We ran r²SCAN on the potassium cerium tantalum oxide K₃CeTa₂O₉ (space group #164) and found that its 5d-projected electron count per Ta site in the occupied bands is 2.3, its band center ε_5d − EF of occupied Ta states is -3.33 eV, its 2p-projected electron count per O site in the occupied bands is 4.9 and its band center ε_2p − EF of occupied O states is -1.89 eV.
We ran r²SCAN on the calcium iron nitride Ca₂FeN₂ (space group #62) and found that its 3d-projected electron count per Fe site in the occupied bands is 6.3, its VBM-referenced center of mass of the occupied Fe 3d partial DOS is -2.99 eV, its 2p-projected electron count per N site in the occupied bands is 4.6 and its VBM-referenced center of mass of the occupied N 2p partial DOS is -2.84 eV.
We ran r²SCAN on Pd₄Pt intermetallic (space group #87) and found that its 4d-projected electron count per Pd site in the occupied bands is 9.2, its band center ε_4d − EF of occupied Pd states is -2.68 eV, its 5d-projected electron count per Pt site in the occupied bands is 8.9 and its band center ε_5d − EF of occupied Pt states is -3.04 eV.
When CaY3Ru (space group P21/m) is calculated with r²SCAN, the 4d-projected electron count per Y site in the occupied bands is 2.0, the band center ε_4d − EF of occupied Y states is -1.43 eV, the 4d-projected electron count per Ru site in the occupied bands is 7.6 and the band center ε_4d − EF of occupied Ru states is -1.97 eV.
When Ba₄SbBr₃ (space group #13) is calculated with r²SCAN+rVV10, the 4p-projected electron count per Br site in the occupied bands is 5.7 and the band center ε_4p − EF of occupied Br states is -6.24 eV.
We ran r²SCAN on BaPt₂Sn₂ intermetallic (space group #11) and found that its 5p-projected electron count per Sn site in the occupied bands is 2.9 and its band center ε_5p − EF of occupied Sn states is -3.12 eV.
When Ni₄GeB (space group #15) is calculated with r²SCAN, the 3d-projected electron count per Ni site in the occupied bands is 8.9, the band center ε_3d − EF of occupied Ni states is -2.20 eV, the 4s-projected electron count per Ge site in the occupied bands is 1.4, the band center ε_4s − EF of occupied Ge states is -10.05 eV, the 4p-projected electron count per Ge site in the occupied bands is 3.2 and the band center ε_4p − EF of occupied Ge states is -4.71 eV.
When the cesium sodium silver fluoride Cs₃Na₂AgF₉ (space group #164) is calculated with r²SCAN, the 5p-projected electron count per Cs site in the occupied bands is 5.9, the band center ε_5p − EF of occupied Cs states is -4.93 eV, the 4d-projected electron count per Ag site in the occupied bands is 8.7, the band center ε_4d − EF of occupied Ag states is -4.92 eV, the 2p-projected electron count per F site in the occupied bands is 5.7 and the band center ε_2p − EF of occupied F states is -1.92 eV.
When ScTiNiCu intermetallic (space group #216) is calculated with r²SCAN, the 3d-projected electron count per Cu site in the occupied bands is 9.7 and the band center ε_3d − EF of occupied Cu states is -3.64 eV.
We ran r²SCAN on RbAuSe₂O₈ (space group #12) and found that its 2p-projected electron count per O site in the occupied bands is 4.8 and its VBM-referenced center of mass of the occupied O 2p partial DOS is -2.48 eV.
We ran r²SCAN+rVV10 on C₁₃H₁₇N₃O (aminophenazone) (space group #4) and found that its 2p-projected electron count per C site in the occupied bands is 2.8, its VBM-referenced center of mass of the occupied C 2p partial DOS is -5.20 eV, its 1s-projected electron count per H site in the occupied bands is 0.7, its VBM-referenced center of mass of the occupied H 1s partial DOS is -5.58 eV, its 2p-projected electron count per O site in the occupied bands is 4.5 and its VBM-referenced center of mass of the occupied O 2p partial DOS is -3.87 eV.
We ran r²SCAN on Mg₈Au₆Al intermetallic (space group #148) and found that its 5d-projected electron count per Au site in the occupied bands is 9.8, its band center ε_5d − EF of occupied Au states is -5.16 eV, its 3p-projected electron count per Al site in the occupied bands is 2.9 and its band center ε_3p − EF of occupied Al states is -3.44 eV.
When C₁₂H₁₇NO₄S (space group #4) is calculated with r²SCAN+rVV10, the 2p-projected electron count per N site in the occupied bands is 3.9, the VBM-referenced center of mass of the occupied N 2p partial DOS is -7.38 eV, the 3p-projected electron count per S site in the occupied bands is 4.3 and the VBM-referenced center of mass of the occupied S 3p partial DOS is -2.15 eV.
When Ba2ZnBiP (space group P21/m) is calculated with r²SCAN+rVV10, the 5p-projected electron count per Ba site in the occupied bands is 6.0, the VBM-referenced center of mass of the occupied Ba 5p partial DOS is -13.56 eV, the 3d-projected electron count per Zn site in the occupied bands is 10, the VBM-referenced center of mass of the occupied Zn 3d partial DOS is -7.32 eV, the 6s-projected electron count per Bi site in the occupied bands is 1.9 and the VBM-referenced center of mass of the occupied Bi 6s partial DOS is -10.48 eV.
When TaPd₄In intermetallic (space group #12) is calculated with r²SCAN, the 5d-projected electron count per Ta site in the occupied bands is 3.7, the band center ε_5d − EF of occupied Ta states is -2.94 eV, the 4d-projected electron count per Pd site in the occupied bands is 9.3, the band center ε_4d − EF of occupied Pd states is -3.24 eV, the 5s-projected electron count per In site in the occupied bands is 1.0 and the band center ε_5s − EF of occupied In states is -6.56 eV.
When C₂₀H₁₁Cl₂F₃N₄ (space group #2) is calculated with r²SCAN+rVV10, the 3p-projected electron count per Cl site in the occupied bands is 5.0, the VBM-referenced center of mass of the occupied Cl 3p partial DOS is -3.94 eV, the 2p-projected electron count per F site in the occupied bands is 5.1 and the VBM-referenced center of mass of the occupied F 2p partial DOS is -6.50 eV.